crystal; space group; case; functional; remark; result
the aqueous reaction HF + H16GeSi9 (SMILES [SiH2]1[SiH]2[SiH2][SiH]3[SiH2][SiH]1[SiH2][SiH]([SiH2]2)[GeH2]3) → H17FGeSi9 (SMILES F[SiH]1[SiH2][SiH]2[SiH2][SiH]([GeH3])[SiH2][SiH]([SiH2]1)[SiH2]2); -; undissociated molecules at 1 mol/L in pure water, no explicit solvent; ωB97M-V/SMD//B3LYP-D4; "checked against only a few measurements; the continuum hydrates HF too weakly"; "Gibbs energy of reaction at 25 °C -42.4 kJ/mol; electronic energy of reaction -67.7 kJ/mol"
hydroxylated (-111) surface of monoclinic ZrO2 with 4.5 bridging OH groups per nm²; -; Si atom (bonded to C and 2 Cl, and to 2 O of the surface) of intact adsorbed Si(nPr)Cl3, coverage 0.75 per nm²; HSE06 ΔSCF on r²SCAN+rVV10 geometries; "not checked against measurements; partly dissociated, with a bond stretched by over 18%; at best metastable, as a reacted form is lower; a bond of the surface opens"; core-level Si 2p3/2 binding-energy shift (relative to Si bonded to C and 3 Cl in gaseous Si(nPr)Cl3) -1.80 eV
zinc-blende InP; F-43m; Mg on In's site next to P on In's site, charge 0, C1 symmetry, local vibrational mode: the 11th highest of 12 found about its light atoms, in a phonon gap; r2SCAN meta-GGA; "its lab check passed, but had no case like this; further local modes may be missing"; isotope shift of the harmonic wavenumber (²⁶Mg in place of ²⁴Mg at the defect's Mg) -1.3 cm-1
Ti solute at the Mo(110)∥BLG coincidence-lattice interface; -; one solute atom per 1.12 nm², matched at 16:22 surface cells, rotated by 6.2°, graphene strained by -0.1% and -2.6%; rev-vdW-DF2; "the same calculation in r2SCAN missed its lab check; an idealized interface, with no sites tried inside the graphene"; Rice-Wang change in the work of separation per solute atom (negative if embrittling) (solute on the Mo fracture surface) 0.38 eV
amorphous mixed oxide of indium, gallium and zinc in the atomic proportions 2:1:1; -; "In atom (neighbours O at 2.12, 2.14, 2.15, 2.26 and 2.29 Å; H at 1.87 Å; nearest metal Zn at 2.86 Å; 1.87 Å from the defect) at an O vacancy holding one H (charge -1; as H on metal; the missing O was bonded to 3 In and 1 Zn; nearest metals In at 1.8 Å, In at 2.1 Å, Zn at 2.2 Å, In at 2.3 Å and Ga at 3.2 Å)"; HSE06 on r²SCAN geometries; "such values missed their lab check, which had only other elements; a learned potential made the glass; it may ionize in a larger cell; metals trap two of the electrons, and in HSE06 such forms are almost never as stable as charge +1"; "quadrupole coupling C_Q of ¹¹⁵In 220 MHz; field-gradient asymmetry η 0.22"
CuAu-type As2GaIn; -; substitutional Si impurity at the In site adjacent to a H interstitial, In and Ga in alternate (001) planes (the real alloy is mostly random), charge 0; r2SCAN meta-GGA; -; "Bader charge of Ga (mean over 4 atoms 4.4 Å from the defect's centre) 0.68 e; Bader charge of In (mean over 2 atoms 4.4 Å from the defect's centre) 0.71 e"
Ge(100)-(2×1), with one H on each dimer atom; -; etch step F2(g) → F (on a further Ge and a further Ge) + F (on the site's neighbour Ge), with the surface's Ge-Ge parted (the first reaction of F2 near the Ge-Ge back bond of (*Ge)2(*GeH)GeF), 1.28 nm² cell; r²SCAN+rVV10; -; change in the cell's outward dipole (with the products adsorbed, from the surface before the step) -0.07 e Å
surface-fluorinated monoclinic HfO2(001) bearing 7.6 bridging fluorine atoms per square nanometer; -; "C atom (in C6H15O3Si; bonded to 3 H and C; one of 3 alike) of reacted Si(OEt)4 (split into C6H15O3Si (on Hf and O) and C2H5O (on Hf)), coverage 0.95 per nm²"; r²SCAN+rVV10; "one of several forms of this termination; the surface is metastable, as it has a lower form; other products may be lower"; "bond length C-H 1.09 Å; bond length C-C 1.51 Å; height above the adsorbate-free surface's top heavy atom 3.8 Å"
gaseous Sn(acac); -; name: (acetylacetonato)tin; binary-encounter-Bethe (BEB) theory on Hartree-Fock orbitals with an ωB97M-V threshold; this method missed its lab check; peak total electron-impact ionization cross section 17.8 Å²
NTa; P-62m; Zn diffusing by the vacancy mechanism, on Ta's site, paired with a vacancy of Ta; optB86b-vdW on r²SCAN geometries; "not checked against measurements; may not be converged with the cell's size"; solute-vacancy binding energy (positive if they attract) -0.23 eV
amorphous mixed oxide of indium, gallium and zinc in the atomic proportions 2:3:1; -; O atom (bonded to 1 In and 2 Ga at 1.87 to 2.11 Å), defect-free, quenched sample 3; r2SCAN meta-GGA; "such values missed their lab check; a learned potential made the glass"; "quadrupole coupling C_Q of ¹⁷O 5.97 MHz; field-gradient asymmetry η 0.55"
Si–N bond cleavage in Si(NH2)F2-NHSiH3 (a silicon nitride cluster model) by OH⁻ with N(CH3)4⁺ in aqueous solution; -; 3 further explicit waters, etchant at 1 mol/L, its parts already together, associative path; PBE0-D3(BJ)/SMD//B3LYP-D4; "this method missed its lab check; ωB97M-V's Si-N barriers are far below those from measured etch rates"; "Gibbs energy barrier at 25 °C (largest rise from the reactants or any minimum reached first) 49.0 kJ/mol; log10 of the Eyring rate per bond in s⁻¹ (25 °C, 1 mol/L of preassociated etchant) 4.2"
amorphous Ga-Zn oxide (Ga:Zn = 1:5); -; "O atom (neighbours Ga at 1.88 Å (which has 4 O), Zn at 1.97 Å (4 O), Zn at 2.01 Å (3 O), Zn at 2.03 Å (4 O); 3.19 Å from the defect) at an O vacancy (charge +2; the missing O was bonded to 2 Ga and 1 Zn; nearest metals Zn at 2.3 Å, Ga at 2.9 Å, Ga at 2.9 Å, Zn at 3.0 Å and Zn at 3.2 Å)"; r²SCAN with a full core hole; "such values missed their lab check; a learned potential made the glass; includes a lasting rearrangement of the glass"; "shift of the onset of the O K-edge absorption (relative to the same atom without the defect) 0.43 eV; shift of the centroid of the O K-edge absorption (relative to the same atom without the defect) 0.33 eV"
a bilayer of PtSSe (S-Pt-Se from the bottom) on PtSe2 in AbC AcB stacking; -; sites lettered from the bottom, anions in capitals, strained to a common lattice; rev-vdW-DF2; "not checked against measurements; sensitive to the choice of valence shells"; interlayer spacing between the facing atomic planes 2.767 Å
Ru(0001)-p(2×2)-O (θ = 1/4, hcp sites); -; "surface Ru atom (bonded to 9 Ru, and to N of the adsorbate; 1.1 Å below the adsorbate-free surface's top heavy atom; one of 2 alike) beside intact adsorbed Mo(NtBu)2(NMe2)2, coverage 0.57 per nm²"; PBEsol ΔSCF on r²SCAN+rVV10 geometries; its lab check passed, but had no case like this; "core-level Ru 3d5/2 binding energy (from the Fermi level, calibrated to one measured line) 279.73 eV; core-level Ru 3d5/2 binding-energy shift (relative to the substrate's own line) -0.26 eV"
(0001) surface of α-Al2O3, hydroxylated with 15.3 bridging OH per nm²; -; "reaction O-H* + (O)2Ti(OiPr)2* → (O)3Ti(OiPr)* + iPrOH (later ligand exchange; following O-H* + Ti(OiPr)4 → O-Ti(OiPr)3* + iPrOH and then O-H* + O-Ti(OiPr)3* → (O)2Ti(OiPr)2* + iPrOH; the grafted Ti is bonded to two O and one OH of the surface), 1.37 nm² cell"; HSE06-D3(BJ)//r²SCAN+rVV10; not checked against measurements; "reaction energy (to the separated products) 0.63 eV; reaction energy (to the adsorbed products, before desorption) 0.21 eV; desorption energy of the gaseous product 0.42 eV"
InAl3As4; P-43m; Rh on In's site, an ordered alloy; r2SCAN meta-GGA; -; "Bader charge of the Rh atom (defect charge +2) -0.02 e; Bader charge of the Rh atom (defect charge +1) -0.01 e; Bader charge of the Rh atom (defect charge -1) 0.03 e; Bader charge of the Rh atom (defect charge -2) -0.11 e"
N_O near the a-HfO2/a-InGa3Zn2O8 interface; -; 0.6 Å into the amorphous InGa3Zn2O8 from interface 1, at a site bonded to 1 Ga + 1 Hf + 1 Zn; HSE06 hybrid DFT; "one site in one model; the glass itself may hold the carrier; includes a wider rearrangement of the stack; not converged with the cell's size; an unsure charge correction; this method missed its lab check"; "transition level above valence band of amorphous InGa3Zn2O8 (+5/+3) 2.35 eV; transition level below conduction band of amorphous InGa3Zn2O8 (+5/+3) 0.51 eV; transition level above valence band of amorphous HfO2 (+5/+3) 1.80 eV; transition level below conduction band of amorphous HfO2 (+5/+3) 3.75 eV"
CF2/H:4H-SiC(000-1), with each top-layer C bonded to a single H; -; coverage 1.02 per nm², intact; HSE06-D3//r²SCAN+rVV10; "not checked against measurements; at best metastable, as a reacted form is lower in r2SCAN+rVV10"; adsorption energy (negative if bound) -0.15 eV
rock-salt MgO supercell with 1 of its 16 Mg atoms replaced by Zn; -; stress-free, space group Im-3m, pseudocubic axes a ≤ b ≤ c, single domain at 0 K and fixed strain; DFT (PBEsol); "the same calculation in r2SCAN+rVV10 missed its lab check; r2SCAN+rVV10 misses the rise in permittivity seen in real (Be,Mg)O films"; "mean static permittivity 10.7; static permittivity along a 10.7; static permittivity along b 10.7; static permittivity along c 10.7"
2H-phase MoTe2 (P63/mmc) with 2% V-for-Mo substitution (dopant concentration 2.6×10²⁰ cm⁻³); -; bulk layered crystal, periodic array of neutral dopants, at the undoped r2SCAN+rVV10 lattice, no spin-orbit coupling; LAK on r²SCAN+rVV10 geometries; "not checked against measurements; the sampled k-points may miss some valleys"; Fermi level below the valence band edge (undoped host with as many holes in jellium) 0.081 eV
Al; Fm-3m; Li diffusing by the vacancy mechanism, on Al's site, paired with a vacancy of Al; optB86b-vdW on r²SCAN geometries; not checked against measurements; "migration barrier (in all three dimensions) 0.62 eV; top of the highest hop in which the guest moves (above the lowest guest-vacancy pair) 0.55 eV; solute-vacancy binding energy (positive if they attract) -0.04 eV"
HfO4Zr; Pc; substitutional Sr impurity at the Hf site adjacent to a substitutional Sr impurity at the Hf site, polar orthorhombic phase, Hf and Zr in alternate (001) planes, charge -2, atom: O with 1 O at 1.50 Å, 1 Zr at 2.11 Å, 2 Sr at 2.34 to 2.47 Å and 1 Hf at 2.81 Å, 2.3 Å from the defect; r²SCAN ΔSCF; "such values missed their lab check; less sure, as charge may have moved towards the hole"; "core-level O 1s binding-energy shift (relative to the same site in the perfect crystal) 2.39 eV; core-level O 1s binding-energy shift (relative to the mean over O's sites in the perfect crystal) 2.17 eV; final-state (screening) part of the O 1s shift (relative to the same site in the perfect crystal) 0.01 eV"
indium zinc oxide (amorphous, 5 In per 1 Zn); -; O atom (bonded to 3 In at 2.13 to 2.21 Å), defect-free, quenched sample 4; HSE06 on r²SCAN geometries; "such values missed their lab check; a learned potential made the glass"; quadrupole coupling C_Q of ¹⁷O -2.38 MHz
C-substituted InN (P63mc, In-site dopant fraction 2.78%, dopant density 8.9×10²⁰ cm⁻³); -; periodic array of neutral dopants, at the undoped r2SCAN lattice, site symmetry m, no spin-orbit coupling; LAK on r²SCAN geometries; not checked against measurements; "shift on doping of the lowest level into which the conduction band edge splits -0.136 eV; spectral weight of the lowest level into which the conduction band edge splits 72 %; shift on doping of the second-lowest level into which the conduction band edge splits 0.049 eV; spectral weight of the second-lowest level into which the conduction band edge splits 18 %"
aqueous conversion of [Fe(C6H15NO3)(H2O)5]³⁺ (octahedral, sextet, ligand bound by 1 alcohol O, protonated at alcohol O ×2 and amine N) to [Fe(C6H16NO3)(OH)(H2O)4]³⁺ (octahedral, sextet, ligand bound by 1 alcohol OH, protonated at alcohol O ×2, amine N and coordinated alcohol O); -; "balanced by liquid water; ligand, in any protonation state: triethanolamine"; PBE0-D3(BJ)/SMD//B3LYP-D4 with no outer waters; not checked against measurements; standard Gibbs energy change at 25 °C 19.3 kJ/mol
W; Im-3m; ordered alloy with In on 1 of 16 W sites, neutral W15In cell of symmetry Pm-3m; r2SCAN meta-GGA; good to about 1 Å³; volume change per In atom (from the pure host) 3.5 Å³
amorphous La2O3 network; -; reaction La-O + NH3 → La-NH2 + H-O of one molecule with one La-O bond, at one 2.46 Å bond picked as typical, with the attacked La bonded to 7 O, and the leaving O to 4 La at angles of 104°, 106° and 135° to the bond, at the transition state; r²SCAN+rVV10; "a learned potential made the glass; other bonds change too; the attacked bond doesn't fully break"; "Bader charge of the attacked La 2.10 e; Bader charge of the leaving O -1.36 e; Bader charge of the molecule's N -1.42 e; Bader charge of the transferred H 0.51 e"
interstitial H in amorphous In-W oxide (In:W = 5:1); -; Fermi level at the conduction band minimum, against ½H2; HSE06 (relaxed in HSE06); "a learned potential made the glass; the activation energy is too high, to judge by measurements on In-Ga-Zn oxides"; standard deviation over samples of the lowest formation energy plus long-range migration barrier (charge +1) 0.12 eV
added Au atom in a-W64B20N16; -; relaxed from the largest voids, mean over sites; r2SCAN meta-GGA; a learned potential made the glass; "Bader charge of Au (at rest) -0.92 e; Bader volume of Au (at rest) 18.5 Å³; magnetic moment of Au (at rest) 0 μB; distance from Au to its nearest atom (at rest) 2.44 Å"
Mg_6 adsorbed on F-covered α-cristobalite SiO2(101) (4.9 F/nm²); -; unreacted with the surface; rev-vdW-DF2; "the same calculation in r2SCAN+rVV10 missed its lab check; the flat form isn't level"; energy of the heaped or upright form less the flat-lying form -0.45 eV
interphase-boundary diffusion of Cl along coincidence-matched Rh(111)/β-Si3N4(0001); -; matched at 25:3 surface cells, rotated by 30°, Si3N4 strained by 2% and 2%; RPBE; "the same calculation in r2SCAN missed its lab check; an idealized interface"; segregation energy from its most stable site in bulk Rh (negative if bound) -2.29 eV